Calculated properties

Calculations on BaIr2GaAs (space group I4mm) with r2SCAN yield a barium 5d density of states at the Fermi energy per eV per barium atom of 0.13, an iridium 5d density of states at the Fermi energy per eV per iridium atom of 0.21, a gallium 4s density of states at the Fermi energy per eV per gallium atom of 0.060, a gallium 4p density of states at the Fermi energy per eV per gallium atom of 0.13, an arsenic 4s density of states at the Fermi energy per eV per arsenic atom of 0.022 and an arsenic 4p density of states at the Fermi energy per eV per arsenic atom of 0.17.